DFT results

Calculations on TlAu$_3$S$_2$ (P-3m1, trigonal) with r2SCAN+rVV10, averaged at 300 K yield a mean hole mass of 0.62 mₑ.
Calculations on BaAg$_2$Te$_2$ (P-3m1, trigonal) with r2SCAN+rVV10, averaged at 300 K yield a mean hole mass of 0.42 mₑ.
With r2SCAN, averaged at 300 K, we obtain for Sr$_2$CaPbO$_4$ (Fmm2, orthorhombic) a mean hole mass of 0.46 mₑ.
Calculations on M'-YTaO4 (P2/c) with a calculation of effective masses (r2SCAN on HSE06's structure, without spin-orbit coupling) yield a mean hole mass of 2.47 mₑ, a density-of-states mass of the electrons of 3.08 mₑ, an electron mass in the lightest direction of 1.22 mₑ, an electron mass in the heaviest direction of 2.60 mₑ, an electrons' distance to the next band at their edge of 0.56 eV and a density-of-states mass of the holes of 2.60 mₑ.
With r2SCAN, averaged at 300 K, we obtain for Pb$_3$Se$_2$Br$_2$ (R-3m, rhombohedral) a mean hole mass of 0.48 mₑ.
With r2SCAN+rVV10, averaged at 300 K, we obtain for InGa$_2$Se$_3$ (Cm, monoclinic) a mean hole mass of 0.36 mₑ.
Calculations on perovskite potassium tantalum oxide with a calculation of effective masses (r2SCAN on HSE06's structure, without spin-orbit coupling) yield a mean hole mass of 2.01 mₑ, a density-of-states mass of the electrons of 1.77 mₑ, an electron mass in the lightest direction of 0.46 mₑ, an electron mass in the heaviest direction of 0.46 mₑ, an electrons' distance to the next band at their edge of 0.00 eV and a density-of-states mass of the holes of 7.60 mₑ. As measured, it has an electron mass of 0.8 m_e (perovskite, density-of-states, Seebeck coefficient).
Calculations on NbTe$_4$I (C2/c, monoclinic) with r2SCAN+D4, averaged at 300 K yield a mean hole mass of 0.79 mₑ.
With r2SCAN, averaged at 300 K, we obtain for monoclinic Ba$_2$BiTaO$_6$ a mean hole mass of 0.45 mₑ.
With r2SCAN, averaged at 300 K, we obtain for GeBrCl$_4$ (P-3, trigonal) a mean hole mass of 6.54 mₑ.
Calculations on NaCdSb (Pnma) with a calculation of effective masses (r2SCAN on HSE06+D3's structure, without spin-orbit coupling) yield a mean hole mass of 0.36 mₑ, a density-of-states mass of the electrons of 0.28 mₑ, an electron mass in the lightest direction of 0.10 mₑ, an electron mass in the heaviest direction of 2.28 mₑ, an electrons' distance to the next band at their edge of 0.40 eV and a density-of-states mass of the holes of 0.57 mₑ.
Calculations on defect chalcopyrite mercury gallium sulfide with r2SCAN, averaged at 300 K yield a mean hole mass of 1.28 mₑ.
With r2SCAN+rVV10, averaged at 300 K, we obtain for SnI$_2$ (tin diiodide) (Pnma, orthorhombic) a mean hole mass of 1.249 mₑ.
With r2SCAN+D4, averaged at 300 K, we obtain for LiBiO$_2$ (Ibam, orthorhombic) a mean hole mass of 1.09 mₑ.
Calculations on kesterite-type CZGSe with r2SCAN+rVV10, averaged at 300 K yield a mean hole mass of 0.58 mₑ.
Calculations on LiCrS$_2$ (R3m, rhombohedral) with r2SCAN, averaged at 300 K yield a mean hole mass of 2.56 mₑ.